First-principles data

formula & space group & system & theory & remark & result \\
\hline
AcHBrI & R3m, No. 160 & Se atom occupying a Br lattice site, 1 in 7 & rev-vdW-DF2 & - & ΔE_sub 2.8 eV \\
In4Bi3SbO8 & R-3m, No. 166 & - & HSE06 & doubtful: it includes the strain energy of another functional's geometry & ΔH_mix relative to InBiO2 (R-3m) and InSbO2 (R-3m) -4.066 meV/atom \\
Hf6CuAs2 & P31m & - & HLE17 & - & electronic DOS in a window of about ±0.4 eV centered on the Fermi energy 0.822 states/eV per atom \\
Ga3P2As (010) surface & Cc, No. 9 & 17.5 Å film & r2SCAN+D4 & - & CBM depth below vacuum 4.1 eV \\
Tl2HgSnTe4 (100) surface & I-42m, No. 121 & 12.6 Å film & PET-OMAD-S (machine-learned potential) & - & surface energy σ 0.2 J/m^2 \\
Ni5Si (10-10) surface & P-62m, No. 189 & 7.3 Å film & r2SCAN & - & surface energy σ 2.6 J/m^2 \\
InGa2P3 & P2, No. 3 & neutral antisite P on the In sublattice, 24-atom cell & HSE06 & - & theoretical largest energy gap near the Fermi level 0.418 eV; theoretical highest occupied to lowest unoccupied eigenvalue gap 0.000 eV \\
TiPdPb & F-43m, No. 216 & neutral antisite Ti on the Pd sublattice, 24-atom cell & PBEsol & doubtful: the moment doesn't fit the electron count, so bands are partly filled on this k-mesh & net spin magnetization integrated over the cell 3.432 μ_B; maximum site-projected spin moment 1.028 μ_B \\